Computed values

Task: estimate the r2SCAN ΔSCF on r2SCAN+rVV10 geometries result for a surface Ti atom (bonded to 5 N, and to O of the adsorbate; 0.1 Å below the adsorbate-free surface's top heavy atom; one of 2 alike) beside intact adsorbed MeSO3H on pristine TiN (100) facet (adsorption density 0.86 nm⁻²) (remark: its lab check passed, but had no case like this; at best metastable, as a reacted form is lower).
Answer: core-level Ti 2p3/2 binding-energy shift (relative to the substrate's own line) 0.06 eV, initial-state part of the Ti 2p3/2 shift (relative to the substrate's own line) 0.13 eV and final-state (screening) part of the Ti 2p3/2 shift (relative to the substrate's own line) -0.07 eV

Q: What does RPBE ΔSCF on r2SCAN+rVV10 geometries give for a surface Ti atom (bonded to 7 Si, and to N of the adsorbate; 0.2 Å above the adsorbate-free surface's top heavy atom; one of 2 alike) beside reacted Sn(NMe2)4 (split into C2H6NSn (on Si and Ti), 2 × C2H6N (on Ti) and C2H6N (on Si)) on pristine (001) facet of C54-type TiSi2 (adsorption density 0.64 nm⁻²) (remark: its lab check passed, but had no case like this; the thin slab distorts; the surface is metastable, as it has a lower form; other products may be lower)?
A: The core-level Ti 2p3/2 binding-energy shift (relative to the substrate's own line) is 0.75 eV.

Q: What does HSE06 ΔSCF on r2SCAN+rVV10 geometries give for a surface Ti atom (bonded to 6 O; 1.5 Å below the adsorbate-free surface's top heavy atom) beside reacted MoF6 (split into F5MoO (with O from the slab, on Ti) and F (on Ti)) on OH-terminated anatase TiO2(001) (4.7 terminal OH nm⁻²) (adsorption density 0.78 nm⁻²) (remark: its lab check passed, but had no case like this; the real surface's full reconstruction is left out; other products may be lower; less sure for a transition metal in a compound)?
A: The core-level Ti 2p3/2 binding-energy shift (relative to the substrate's own line) is 0.03 eV.

Q: What does r2SCAN ΔSCF on r2SCAN+rVV10 geometries give for a Ti atom (bonded to 4 N, and to Mo of the surface) of intact adsorbed Ti(NMe2)4 on bare Mo(110) (coverage 0.89 per nm²) (remark: not checked against measurements; less sure for a transition metal in a compound)?
A: The core-level Ti 2p3/2 binding-energy shift (relative to Ti bonded to 4 N in gaseous Ti(NMe2)4, after adding the adsorbate-free surface's work function) is -1.15 eV, the initial-state part of the Ti 2p3/2 shift (relative to Ti bonded to 4 N in gaseous Ti(NMe2)4, after adding the adsorbate-free surface's work function) is 1.85 eV and the final-state (screening) part of the Ti 2p3/2 shift (relative to Ti bonded to 4 N in gaseous Ti(NMe2)4, after adding the adsorbate-free surface's work function) is -3.00 eV.